compound; space group; system; method; result
wurtzite BeO; P63mc; P substituting for O, 4.17% P; DFT (r2SCAN); "lattice constant a 2.727 Å; lattice constant c 4.454 Å; mean distance from the doped site to its 4 nearest neighbours 1.987 Å; change in volume per atom 4.730 %"
stannite Cu2ZnSiTe4; I-42m, #121; B_Si defect, 1/4 substitution; DFT (r2SCAN); "lattice constant a 5.919 Å; lattice constant c 11.84 Å; mean distance from the doped site to its 4 nearest neighbours 2.328 Å; change in volume per atom -2.480 %"
cubic Ti2MoCo; Fm-3m, #225; -; DFT (r2SCAN); lattice constant a 6.094 Å
tetragonal NbMo8; I4/mmm, #139; -; DFT (r2SCAN); "lattice constant a 9.501 Å; lattice constant c 3.164 Å"
InGa2P2As; P3m1; Se substituting for As (site 2 of 2), 1 in 6; DFT (r2SCAN); "lattice constant a 4.034 Å; lattice constant c 19.70 Å; mean distance from the doped site to its 4 nearest neighbours 2.616 Å; change in volume per atom 1.136 %"
orthorhombic Fe3Pt4In; Pmmm, #47; -; DFT (r2SCAN); "lattice constant a 3.798 Å; lattice constant b 3.965 Å; lattice constant c 7.874 Å; density 14.88 g/cm³; mean distance to the nearest neighbour 2.668 Å; mean distance from Fe to its 12 nearest neighbours 2.740 Å"
monoclinic iridium pernitride (IrN2); P2_1/c, #14; Ge_N defect (site 2 of 2), 1/32 substitution; DFT (r2SCAN); "lattice constant a 4.888 Å; lattice constant b 4.949 Å; lattice constant c 4.924 Å; mean distance from the doped site to its nearest neighbour 1.771 Å; change in volume per atom 3.024 %"
tetragonal Fe2Pt5Ni3; P4/mmm, #123; Cu_Ni defect (site 1 of 2), x_Cu = 8.33%; DFT (r2SCAN); "lattice constant a 2.720 Å; lattice constant c 18.19 Å; mean distance from the doped site to its 12 nearest neighbours 2.665 Å; change in volume per atom 0.139 %"